First-principles data

A neutral S-on-W antisite defect in a sheet of tungsten disulphide (WS<sub>2</sub>) (36-atom cell, W-rich) was studied in DFT-PBEsol (remark: doubtful: it includes the strain energy of another functional's geometry), where its defect formation enthalpy ΔH<sub>f</sub> equals 7.0 eV.

Within DFT (r2SCAN), a neutral N vacancy defect (next to 4 Ti and 2 Zr) in ZrTi<sub>3</sub>N<sub>4</sub> (space group Cmmm, #65) (32-atom cell, from the pure elements) (remark: doubtful: it includes the strain energy of another functional's geometry) is found to have a defect formation enthalpy ΔH<sub>f</sub> of 3.2 eV.

A neutral Sb vacancy defect (site 1 of 2) in GeSb<sub>2</sub>S<sub>2</sub>Te<sub>2</sub> (space group R3m, #160) (28-atom cell, from the pure elements) was studied in rev-vdW-DF2, where its defect formation enthalpy ΔH<sub>f</sub> equals 0.8 eV.

Within DFT-PBEsol, a neutral Se vacancy defect (6-fold site) in LiAsSe<sub>2</sub> (space group C2/m, #12) (32-atom cell, from the pure elements) is found to have a defect formation enthalpy ΔH<sub>f</sub> of 1.1 eV.

Within rev-vdW-DF2, neutral interstitial H (H_i) in TaHfS3Se (space group P3m1) (24-atom simulation cell, with respect to the elemental phases) (remark: doubtful: it includes the strain energy of another functional's geometry) is found to have a defect formation enthalpy ΔH<sub>f</sub> of 0.5 eV.

Within DFT (LDA), a neutral Mg-on-Tl antisite defect (site 1 of 2) in Mg<sub>3</sub>Hf<sub>3</sub>Tl<sub>2</sub> (space group Amm2, #38) (32-atom cell, from the pure elements) is found to have a defect formation enthalpy ΔH<sub>f</sub> of 0.7 eV.

Within DFT-PBEsol, a neutral In vacancy in CuInSSe (space group Pmm2) (32-atom cell, from the pure elements) is found to have a defect formation enthalpy ΔH<sub>f</sub> of 2.6 eV.

Within DFT (LDA), a neutral Sn vacancy (site 1 of 4) in SnGe (space group P3m1) (32-atom cell, Ge-rich) is found to have a defect formation enthalpy ΔH<sub>f</sub> of 2.4 eV.

Within DFT (r2SCAN), a neutral Na vacancy defect in NaLiAu<sub>2</sub>Ge<sub>2</sub> (space group Imm2, #44) (24-atom cell, from the pure elements) (remark: doubtful: it includes the strain energy of another functional's geometry) is found to have a defect formation enthalpy ΔH<sub>f</sub> of 1.8 eV.

A neutral S vacancy in In2SeS (space group P-3m1) (32-atom cell, from the pure elements) was studied in PBE+D3 (remark: doubtful: it includes the strain energy of another functional's geometry), where its defect formation enthalpy ΔH<sub>f</sub> equals 2.5 eV.

A neutral Si-on-Ge antisite defect in Ge<sub>3</sub>Si<sub>3</sub>N<sub>8</sub> (space group R-3m, #166) (28-atom cell, from the pure elements) was studied in DFT (r2SCAN) (remark: doubtful: it includes the strain energy of another functional's geometry), where its defect formation enthalpy ΔH<sub>f</sub> equals -2.5 eV.

Within PET-MAD-S 1.6 (machine-learned potential), a neutral Re vacancy in Na2Re2AsP (space group P4mm) (under +3% of biaxial strain in the (001) plane, 24-atom cell, from the pure elements) is found to have a defect formation enthalpy ΔH<sub>f</sub> of -0.3 eV.

Within PET-OMat-S (machine-learned potential), a neutral Fe-on-Sb antisite defect in LaFe<sub>4</sub>Sb<sub>12</sub> (space group Im-3, #204) (34-atom cell, from the pure elements) is found to have a defect formation enthalpy ΔH<sub>f</sub> of 2.4 eV.

A neutral Sc vacancy defect in ScZnInO<sub>4</sub> (space group R3m, #160) (28-atom cell, from the pure elements) was studied in DFT-PBE (remark: doubtful: it includes the strain energy of another functional's geometry), where its defect formation enthalpy ΔH<sub>f</sub> equals 12.3 eV.

Within DFT (LDA), a neutral Si vacancy defect in Ge<sub>3</sub>Si (space group P3m1, #156) (36-atom cell, Ge-rich) (remark: doubtful: it includes the strain energy of another functional's geometry) is found to have a defect formation enthalpy ΔH<sub>f</sub> of 2.4 eV.

Within rev-vdW-DF2, a neutral S vacancy defect in Sr<sub>2</sub>Pb<sub>2</sub>O<sub>3</sub>S (space group Fmm2, #42) (32-atom cell, from the pure elements) is found to have a defect formation enthalpy ΔH<sub>f</sub> of 3.1 eV.

Within DFT (LDA), a neutral Li interstitial in CuAu-ordered InGaSb2 (space group P-4m2) (32-atom cell, from the pure elements) (remark: doubtful) is found to have a defect formation enthalpy ΔH<sub>f</sub> of -0.3 eV.

Within DFT-PBE, a neutral Hf vacancy defect (14-fold site) in Hf<sub>3</sub>ZnN (space group Cmcm, #63) (30-atom cell, from the pure elements) is found to have a defect formation enthalpy ΔH<sub>f</sub> of 3.2 eV.

A neutral Mg vacancy defect in MgNiTi<sub>2</sub>O<sub>6</sub> (space group R3, #146) (40-atom cell, from the pure elements) was studied in DFT-PBEsol, where its defect formation enthalpy ΔH<sub>f</sub> equals 6.7 eV.

Within DFT-PBE, a neutral Se-on-S antisite (site 2 of 2) in Cd5ZnS2Se4 (space group P3m1) (36-atom cell, from the pure elements) (remark: doubtful: it includes the strain energy of another functional's geometry) is found to have a defect formation enthalpy ΔH<sub>f</sub> of 0.2 eV.

Within DFT-PBEsol, a neutral interstitial O atom in Pb<sub>4</sub>SnS<sub>4</sub>Te (space group Cm, #8) (30-atom cell, from the pure elements) (remark: doubtful) is found to have a defect formation enthalpy ΔH<sub>f</sub> of -0.7 eV.

A neutral Sb vacancy defect (site 2 of 2) in Mg<sub>3</sub>Sb<sub>2</sub>P<sub>4</sub> (space group P-43m, #215) (36-atom cell, from the pure elements) was studied in DFT (r2SCAN), where its defect formation enthalpy ΔH<sub>f</sub> equals -0.2 eV.

Within SevenNet-0 (machine-learned potential), a neutral Se interstitial in CdZn5Se5Te (space group Cm) (36-atom cell, from the pure elements) is found to have a defect formation enthalpy ΔH<sub>f</sub> of 1.5 eV.

A neutral O vacancy defect (site 6 of 8) in Ti<sub>3</sub>GeO<sub>8</sub> (space group Cm, #8) (36-atom cell, from the pure elements) was studied in DFT-PBE (remark: doubtful: it includes the strain energy of another functional's geometry), where its defect formation enthalpy ΔH<sub>f</sub> equals 4.7 eV.

A neutral vanadium vacancy defect in magnesium metavanadate (MgV<sub>2</sub>O<sub>6</sub>) (space group C2/m, #12) (27-atom cell, from the pure elements) was studied in DFT-PBEsol (remark: doubtful), where its defect formation enthalpy ΔH<sub>f</sub> equals 11.0 eV.

Within PW91, a neutral Ge vacancy defect (site 1 of 4) in Si<sub>3</sub>CGe<sub>2</sub> (space group P3m1, #156) (36-atom cell, from the pure elements) (remark: doubtful: it includes the strain energy of another functional's geometry) is found to have a defect formation enthalpy ΔH<sub>f</sub> of 1.4 eV.

Within PBE+D3, a neutral C vacancy (site 6 of 8) in SnSi7C8 (space group Pm) (32-atom cell, from the pure elements) (remark: doubtful: it includes the strain energy of another functional's geometry) is found to have a defect formation enthalpy ΔH<sub>f</sub> of 4.0 eV.

A neutral Ti-on-Sn antisite defect (site 1 of 2) in Ti<sub>2</sub>Sn<sub>2</sub>S<sub>7</sub>Se (space group P3m1, #156) (36-atom cell, from the pure elements) was studied in DFT (LDA) (remark: doubtful: it includes the strain energy of another functional's geometry), where its defect formation enthalpy ΔH<sub>f</sub> equals -2.2 eV.

Within PET-OMat-S (machine-learned potential), a neutral Si-on-Ta antisite defect in Ta<sub>2</sub>NbSi<sub>6</sub> (space group C222, #21) (36-atom cell, from the pure elements) is found to have a defect formation enthalpy ΔH<sub>f</sub> of 4.4 eV.

A neutral Ge vacancy defect (site 2 of 3) in Ge<sub>3</sub>Si<sub>11</sub> (space group Cm, #8) (56-atom cell, Ge-rich) was studied in DFT-PBEsol, where its defect formation enthalpy ΔH<sub>f</sub> equals 3.2 eV.

Within WC, a neutral Al vacancy (site 3 of 4) in In2Al4NP5 (space group P1) (24-atom cell, from the pure elements) (remark: doubtful: it includes the strain energy of another functional's geometry) is found to have a defect formation enthalpy ΔH<sub>f</sub> of 2.9 eV.

A neutral Ta vacancy defect in TaNb<sub>3</sub>C<sub>3</sub> (space group R3m, #160) (under +1.5% of biaxial strain in the (0001) plane (on the ordered crystal's own axes), 28-atom cell, from the pure elements) was studied in PET-OMat-S (machine-learned potential), where its defect formation enthalpy ΔH<sub>f</sub> equals 3.7 eV.